First-principles data

Q: What does PET-OMAD-S+D3(BJ) (machine-learned potential) give for InGeSbS in P3m1?
A: The VRH shear modulus G is 21.51 GPa, the isotropic Young's modulus in the Voigt–Reuss–Hill (VRH) scheme is 54.58 GPa, the elastic stiffness constant C11 is 84.37 GPa, the elastic stiffness constant C12 is 24.08 GPa, the elastic stiffness constant C13 is 24.62 GPa and the elastic stiffness constant C33 is 49.31 GPa.

Q: What does SevenNet-l3i5 (machine-learned potential) give for ZrPdIn in P63/mmc?
A: The VRH shear modulus G is 32.74 GPa, the isotropic Young's modulus in the Voigt–Reuss–Hill (VRH) scheme is 89.54 GPa, the Voigt-Reuss-Hill Poisson ratio ν_VRH is 0.367, the vL (polycrystal) is 4.179 km s⁻¹, the polycrystalline transverse sound velocity is 1.914 km s⁻¹ and the Debye temperature from elastic constants is 239.2 K.

Task: estimate the DFT-LDA result for CuIn3P2Se2 in P-4m2, tetragonal.
Answer: VRH shear modulus G 28.16 GPa, isotropic Young's modulus in the Voigt–Reuss–Hill (VRH) scheme 74.58 GPa, elastic stiffness constant C11 116.7 GPa, elastic stiffness constant C12 37.94 GPa, elastic stiffness constant C13 58.54 GPa and elastic stiffness constant C33 92.70 GPa

Q: What does SevenNet-0 (machine-learned potential) give for In4BAs4Sb in R3m, rhombohedral?
A: The VRH shear modulus G is 6.43 GPa, the isotropic Young's modulus in the Voigt–Reuss–Hill (VRH) scheme is 18.43 GPa, the elastic stiffness constant C11 is 50.02 GPa, the elastic stiffness constant C12 is 46.36 GPa, the elastic stiffness constant C13 is 34.43 GPa and the elastic stiffness constant C33 is 85.08 GPa.

Task: estimate the PET-OMAD-S+D3(BJ) (machine-learned potential) result for Hf2Se4BrCl3 in P1, triclinic.
Answer: VRH shear modulus G 17.79 GPa, isotropic Young's modulus in the Voigt–Reuss–Hill (VRH) scheme 45.13 GPa, maximum zone-centre vibrational frequency of the computational cell 312.5 1/cm, E_mix (ref. HfSe2Cl2 and HfSe2Br2, both P-1) 1.320 meV/atom and Voigt-Reuss-Hill Poisson ratio ν_VRH 0.268

Q: What does PET-MAD-S 1.6 (machine-learned potential) give for RbSr2Ca3 in P4/mmm?
A: The VRH shear modulus G is 6.67 GPa, the isotropic Young's modulus in the Voigt–Reuss–Hill (VRH) scheme is 16.29 GPa, the elastic stiffness constant C11 is 23.11 GPa, the elastic stiffness constant C12 is -0.43 GPa, the elastic stiffness constant C13 is 6.68 GPa and the elastic stiffness constant C33 is 15.88 GPa.

Q: What does PET-OMat-S (machine-learned potential) give for In6Al2N5As3 in Cm?
A: The VRH shear modulus G is 35.47 GPa, the isotropic Young's modulus in the Voigt–Reuss–Hill (VRH) scheme is 93.95 GPa, the Voigt-Reuss-Hill Poisson ratio ν_VRH is 0.325, the vL (polycrystal) is 4.843 km s⁻¹, the polycrystalline transverse sound velocity is 2.468 km s⁻¹ and the Debye temperature from elastic constants is 311.3 K.

Task: estimate the rev-vdW-DF2 result for GeGaSbSe in P3m1.
Answer: VRH shear modulus G 18.56 GPa, isotropic Young's modulus in the Voigt–Reuss–Hill (VRH) scheme 46.15 GPa, elastic stiffness constant C11 84.05 GPa, elastic stiffness constant C12 19.92 GPa, elastic stiffness constant C13 19.62 GPa and elastic stiffness constant C33 26.37 GPa

Task: estimate the SevenNet-l3i5 (machine-learned potential) result for MgScCu2 in Fm-3m, cubic.
Answer: VRH shear modulus G 31.43 GPa, isotropic Young's modulus in the Voigt–Reuss–Hill (VRH) scheme 85.11 GPa, elastic stiffness constant C11 133.7 GPa, elastic stiffness constant C12 78.71 GPa, elastic stiffness constant C44 34.39 GPa and Voigt-Reuss-Hill Poisson ratio ν_VRH 0.354

Task: estimate the PET-OMAD-S+D3(BJ) (machine-learned potential) result for SrTl2O2 in R-3m, rhombohedral.
Answer: VRH shear modulus G 26.40 GPa, isotropic Young's modulus in the Voigt–Reuss–Hill (VRH) scheme 68.48 GPa, elastic stiffness constant C11 101.2 GPa, elastic stiffness constant C12 44.96 GPa, elastic stiffness constant C13 36.65 GPa and elastic stiffness constant C33 74.93 GPa

Task: estimate the PET-OMat-S (machine-learned potential) result for MnRuNiAl in F-43m, cubic.
Answer: VRH shear modulus G 85.04 GPa, isotropic Young's modulus in the Voigt–Reuss–Hill (VRH) scheme 222.2 GPa, elastic stiffness constant C11 256.7 GPa, elastic stiffness constant C12 158.3 GPa, elastic stiffness constant C44 122.7 GPa and Voigt-Reuss-Hill Poisson ratio ν_VRH 0.306

Q: What does PET-OMAD-S (machine-learned potential) give for InGa2P2Bi in Cm, monoclinic?
A: The VRH shear modulus G is 28.84 GPa, the isotropic Young's modulus in the Voigt–Reuss–Hill (VRH) scheme is 74.24 GPa, the Voigt-Reuss-Hill Poisson ratio ν_VRH is 0.287, the vL (polycrystal) is 4.077 km s⁻¹, the polycrystalline transverse sound velocity is 2.229 km s⁻¹ and the Debye temperature from elastic constants is 253.0 K.